SnCoLa3 (space group Pm-3m)
functional: DFT (LDA)
density of states within about 0.2 eV of the Fermi level: 0.761 states/eV per atom
shear modulus (Hill average): 28.86 GPa
Young's modulus (Hill average): 74.14 GPa
elastic constant C11: 87.84 GPa
elastic constant C12: 42.00 GPa
elastic constant C44: 33.68 GPa

InAl2P2Bi (space group P3m1)
functional: DFT (LDA)
remark: doubtful
density of states within about 0.2 eV of the Fermi level: 0.438 states/eV per atom

ScWO4 (space group Cmmm)
functional: DFT (LDA)
density of states within about 0.2 eV of the Fermi level: 0.353 states/eV per atom

Sn2Cd2MgSe5 (space group R3m)
functional: DFT-PBEsol
density of states within about 0.2 eV of the Fermi level: 0.055 states/eV per atom

Al2PtNi (space group P4/mmm), uniaxial strain ∥ [001]: -0.8%
functional: DFT (LDA)
density of states within about 0.2 eV of the Fermi level: 0.407 states/eV per atom
mean Fermi velocity: 6.759 10⁵ m/s

ZnRuZr (space group P-62m)
functional: revTPSS
density of states within about 0.2 eV of the Fermi level: 0.686 states/eV per atom

Sc2SbSe (space group R3m)
functional: DFT (r2SCAN)
density of states within about 0.2 eV of the Fermi level: 0.665 states/eV per atom
mean Fermi velocity: 2.883 10⁵ m/s
Drude plasma energy (mean over directions): 2.866 eV
Drude plasma energy (in the basal plane): 3.232 eV
Drude plasma energy (along c): 1.938 eV
resistivity times mean free path, ρλ (mean over directions): 19.23 10⁻¹⁶ Ω m²

W2RuN3 (space group Cm), lattice fixed to that of TiW2N3
functional: DFT (r2SCAN)
density of states within about 0.2 eV of the Fermi level: 0.420 states/eV per atom
Drude plasma energy (mean over directions): 3.924 eV
resistivity times mean free path, ρλ (mean over directions): 12.79 10⁻¹⁶ Ω m²

IrNiPb4 (space group P4/mmm)
functional: DFT-PBEsol
density of states within about 0.2 eV of the Fermi level: 0.461 states/eV per atom
shear modulus (Hill average): 23.80 GPa
Young's modulus (Hill average): 65.25 GPa
elastic constant C11: 115.7 GPa
elastic constant C12: 77.43 GPa
elastic constant C13: 58.43 GPa

AgCsAsCl6 (space group C2)
functional: optB88-vdW
remark: doubtful: the average over energy may be far from the value at the Fermi level itself, and can even change the other way
density of states within about 0.2 eV of the Fermi level: 0.555 states/eV per atom

Al4MgAgLa (space group P4/mmm), lattice fixed to that of LaAgMgIn4
functional: hybrid DFT (HSE06)
density of states within about 0.2 eV of the Fermi level: 0.410 states/eV per atom

ordered In0.5Al0.5P0.5Sb0.5 (space group R3m), biaxially strained by -2.4% in the (0001) plane
functional: PBEsol+D3(BJ)
density of states within about 0.2 eV of the Fermi level: 0.124 states/eV per atom

In2Si (space group I4/mcm)
functional: HSEsol
density of states within about 0.2 eV of the Fermi level: 0.385 states/eV per atom

Hf3TaPd2 (space group P4mm)
functional: mBEEF
density of states within about 0.2 eV of the Fermi level: 0.598 states/eV per atom

NiPt2W (space group I4/mmm)
functional: TPSS
density of states within about 0.2 eV of the Fermi level: 0.705 states/eV per atom
mean Fermi velocity: 3.424 10⁵ m/s

Bi3CdN (space group Pm-3m)
functional: optB88-vdW
density of states within about 0.2 eV of the Fermi level: 0.597 states/eV per atom

RhCuAl2 (space group P63mc)
functional: DFT (LDA)
density of states within about 0.2 eV of the Fermi level: 0.374 states/eV per atom

ordered In0.5GaAl0.5NAs (space group Pm), under an applied pressure of 6 GPa
functional: DFT (LDA)
density of states within about 0.2 eV of the Fermi level: 0.164 states/eV per atom

GaIn2N2As (space group P3m1)
functional: DFT (LDA)
density of states within about 0.2 eV of the Fermi level: 0.089 states/eV per atom

Al3NbTi2 (space group Cmmm)
functional: DFT (LDA)
density of states within about 0.2 eV of the Fermi level: 0.692 states/eV per atom

In2GeO (space group R-3m)
functional: DFT (r2SCAN)
remark: doubtful
density of states within about 0.2 eV of the Fermi level: 0.254 states/eV per atom

Sn2VS3Se3 (space group R3)
functional: rev-vdW-DF2
density of states within about 0.2 eV of the Fermi level: 0.300 states/eV per atom

MoTa4 (space group C2/m)
functional: r²SCAN+SOC
density of states within about 0.2 eV of the Fermi level: 1.035 states/eV per atom

BaRuAs (space group P4/nmm)
functional: DFT-PBEsol
density of states within about 0.2 eV of the Fermi level: 0.776 states/eV per atom
shear modulus (Hill average): 19.95 GPa
Young's modulus (Hill average): 49.10 GPa
elastic constant C11: 106.4 GPa
elastic constant C12: 24.58 GPa
elastic constant C13: 12.96 GPa